Calculated properties

Compound  Symmetry  Case  Theory  Remark  Result
LaTi2Zn9  R-3m  -  PET-OMat-S (machine-learned potential)  -  shear modulus (Hill average) 54.59 GPa; Young's modulus (Hill average) 134.0 GPa; elastic constant C11 151.7 GPa; elastic constant C12 47.18 GPa; elastic constant C13 47.98 GPa; elastic constant C33 146.1 GPa
RuCo2Ni  R3m  -  PET-OMat-S (machine-learned potential)  -  bulk modulus 204 GPa
NbV6Mo2  -  (001) film, about 9 Å thick (on the ordered crystal's own axes), with Cr for the outermost V  DFT-PBEsol  -  density of states within about 0.2 eV of the Fermi level 1.202 states/eV per atom
Ag12Zn3Al  P4/mmm  neutral missing Zn atom (VZn) (site 1 of 2), 32-atom supercell, referenced to the pure elements  DFT-r2SCAN  -  defect formation energy 0.67 eV
V3PdCu  I4mm  (110)-oriented surface, 8.5 Å thin film  HSEsol  -  calculated band gap 0.00 eV
Cd2HfSnO6  P21/c  -  HLE17  -  calculated band gap 2.85 eV
Re3As7  Im-3m  Sn replacing As (SnAs) (next to 1 As and 3 Re), 1 out of 28  DFT-PBEsol  -  density of states within about 0.4 eV of the Fermi level 0.415 states/eV per atom
Fe3PdNi6  P21/m  (100)-oriented surface, 12.6 Å thin film  DFT-HSE06  -  net moment 1.51 μB per atom
In2Al2PAs3  Cmm2  -  DFT (LDA)  -  energy of formation -0.35 eV per atom
CuZrF6  C2/m  -  PBEsol+U  doubtful  mean electron mass 1.62 electron masses
TaNb3C2N2  P-6m2  -  PET-OMat-S (machine-learned potential)  without LO-TO splitting  top optical phonon 715 cm⁻¹
ZnMoO4  C2/c  two-dimensional (2D) nanosheet, 1-layer slab  DFT-r2SCAN  -  ionization potential 7.96 eV